Computed values

We ran r2SCAN-D4/SMD//B3LYP-D4 on the aqueous oxidation of the Si-Si bond of SiH(OH)2-SiH3 (a cluster model of silicon) by HO2⁻ (3 further explicit waters, etchant at 1 mol/L, multistep oxidation) (remark: this method missed its lab check) and found that its free energy of the pre-reaction complex with respect to the isolated reactants at 25 °C is -21.7 kJ mol⁻¹, its Gibbs free energy change at 25 °C from the separated reactants to transition state 1 (Si-O bond-forming step) is 7.4 kJ mol⁻¹, its relative Gibbs energy of the intermediate adduct (25 °C, separated reactants taken as zero) is -9.8 kJ mol⁻¹, its ΔG(TS2) vs. separated reactants (Si–O formation, Si–Si and O–O scission, H transfer, 25 °C) is -17.3 kJ mol⁻¹ and its Gibbs free energy of the product complex relative to the separated reactants at 25 °C is -552.5 kJ mol⁻¹. When the aqueous cleavage of the Si-N bond of Si(OH)3-NHSiH3 (a cluster model of silicon nitride) by NH2OH (by its O) (3 further explicit waters, etchant at 1 mol/L, associative path) is calculated with ωB97M-V/SMD//B3LYP-D4 (remark: this method missed its lab check), the free energy of the pre-reaction complex with respect to the isolated reactants at 25 °C is 13.1 kJ mol⁻¹, the Gibbs free energy change at 25 °C from the separated reactants to transition state 1 (Si-O bond-forming step) is 80.9 kJ mol⁻¹, the G_rel of the 1st intermediate (adduct, T = 25 °C, referenced to separated reactants) is 54.8 kJ mol⁻¹, the Gibbs energy ΔG of transition state 2 (transfer of hydrogen) relative to the infinitely separated reactants at 25 °C is 55.6 kJ mol⁻¹, the free energy of intermediate 2 (an adduct) with respect to the isolated reactants at 25 °C is 34.2 kJ mol⁻¹ and the Gibbs free energy change from the isolated reactants to transition state 3 (silicon–nitrogen bond scission) at 25 °C is 36.5 kJ mol⁻¹. When the aqueous oxidation of the Si-Si bond of Si(SiH3)2(OH)-SiH3 (a cluster model of silicon) by H2O2 with H3O⁺ (3 further explicit waters, etchant at 1 mol/L, its parts already together, one-step oxidation) is calculated with ωB97M-V/C-PCM//B3LYP-D4 (remark: this method missed its lab check), the free energy of the pre-reaction complex with respect to the isolated reactants at 25 °C is 13.5 kJ mol⁻¹, the Gibbs energy of the transition state relative to the separated reactants (2 Si-O bonds form, Si-Si breaks, O-O breaks and 3 H transfers, 25 °C) is 112.1 kJ/mol and the Gibbs free energy of the product complex relative to the separated reactants at 25 °C is -521.0 kJ mol⁻¹. When Si(OSiH3)3-OH + NH4⁺/F⁻ (aqueous Si–O cleavage, SiO2 cluster model) (extra explicit H2O: 3, etchant: 1 mol/L, preassociated, mechanism: associative) is calculated with ωB97M-V/SMD//B3LYP-D4 (remark: this method missed its lab check), the free energy of the pre-reaction complex with respect to the isolated reactants at 25 °C is 16.2 kJ mol⁻¹, the Gibbs free energy change at 25 °C from the separated reactants to transition state 1 (Si-F bond-forming step) is 40.7 kJ mol⁻¹, the G_rel of the 1st intermediate (adduct, T = 25 °C, referenced to separated reactants) is 21.7 kJ mol⁻¹, the free energy of intermediate 2 (an adduct) with respect to the isolated reactants at 25 °C is 47.9 kJ mol⁻¹, the Gibbs free energy change from the isolated reactants to transition state 3 (silicon–oxygen bond scission) at 25 °C is 65.1 kJ mol⁻¹ and the Gibbs free energy of the product complex relative to the separated reactants at 25 °C is 24.0 kJ mol⁻¹.